Simulation summary

Within PBEsol, InGaAlAs3 in Cm, no. 8 (remark: doubtful: it includes the strain energy of another functional's geometry) is found to have a formation energy from the elements of -0.30 eV atom⁻¹.
Within LAK, hexagonal CrSi2 (remark: doubtful: it includes the strain energy of another functional's geometry) is found to have a formation energy from the elements of -0.06 eV atom⁻¹. In experiments on it, the formation enthalpy is -0.267 eV/atom (298 K).
SnGeO4 in Pmn21 was studied in PBE, where its formation energy from the elements equals -1.58 eV atom⁻¹.
Within SCAN, B2AlN3 in I-4m2, no. 119 (remark: doubtful: it includes the strain energy of another functional's geometry) is found to have a formation energy from the elements of -1.20 eV atom⁻¹.